Simulation summary

Crystal  Space group  Case  Theory  Result
Ba3SiO5 (tribarium silicate)  P-43m  bismuth at the silicon position, 1 out of 4  DD-r²SCANH  calculated HOMO-LUMO gap 3.125 eV; total spin moment per cell 1 μ_B; maximum local spin moment 0.219 μ_B
Ru2Si  C2/m  (001)-oriented surface, 16.2-Å-thick slab  HSE12s  electron work function 4.36 eV
AlAg2AsS4  P1  zinc at the arsenic position, 1 out of 4  HSE06  calculated max. energy gap near E_F 1.966 eV; calculated HOMO-LUMO gap 0.000 eV
Al2GaPSb2  Cm  (010)-oriented surface, 6.3-Å-thick slab  LDA  electron affinity χ 4.96 eV